DFT results

- Sr2CuO3 in Immm, P_O defect (next to 2 Cu), 1/15 substitution: SevenNet-0 (machine-learned potential) substitution energy 4.66 eV
- NaO (010) in Immm, 19.4 Å slab: HSE06 hybrid DFT surface energy 0.51 J/m2
- ordered InTe0.5S0.5, 2D sheet: TASK (remark: doubtful) ionization potential 5.99 eV
- ScPdAuAg in I-4m2, neutral Au_Sc defect, 32-atom supercell, elemental reference states: r2SCAN meta-GGA defect formation enthalpy ΔHf 2.01 eV
- TiSnTe4 in Cmc21: r²SCAN+rVV10 lattice parameter a 3.980 Å, b-axis lattice constant 16.27 Å, lattice constant c 11.28 Å, crystal density 6.156 g/cm3, average nearest-neighbor distance ⟨dNN⟩ 2.804 Å, mean Ti–neighbor distance (8 nearest neighbors) 2.922 Å
- SO3 in P21/c, Nb_S defect, 1/8 substitution: rVV10 total spin moment ms of the cell 1 Bohr magnetons, maximum spin magnetic moment on a single atom 0.454 Bohr magnetons
- Zr4ZnN3 in P63/mmc, Ni_Zn defect, 1/6 substitution: DFT (PBEsol) density of states within about 0.4 eV of the Fermi energy 0.451 states/eV per atom
- La2FeAlO6 in R-3, neutral Al_Fe defect, 40-atom supercell, elemental reference states: HSE06 hybrid DFT (remark: not the ground state; doubtful: it includes the strain energy of another functional's geometry) defect formation enthalpy ΔHf -3.55 eV
- Sr2SnO4 in P42/ncm, Bi_Sn defect, 1/4 substitution: TM (remark: doubtful) total spin moment ms of the cell 0.375 Bohr magnetons, maximum spin magnetic moment on a single atom 0.075 Bohr magnetons
- Hf4ZrS10 in C2/m, sheet, 2 layers: r²SCAN+D3(BJ) theoretical direct band gap 1.541 eV
- Zr3Nb2CN4 in Cm: DFT (PBEsol) density of states within about 0.4 eV of the Fermi energy 0.345 states/eV per atom
- CaBSi in P-6m2: DFT (PBEsol) density of states within about 0.2 eV of the Fermi energy 0.336 states/eV per atom, mean Fermi velocity ⟨vF⟩ 6.076 10⁵ m/s